Simulation summary

| crystal | space group | functional | computed minimum direct energy gap less the fundamental gap with the dielectric-dependent range-separated hybrid DD-RSH-CAM [eV] |
|---|---|---|---|
| (NH4)2S4 | I-42d | DD-RSH-CAM | 0.00 |
| LiBO2 (lithium metaborate) | Pna21 | DD-RSH-CAM | 0.30 |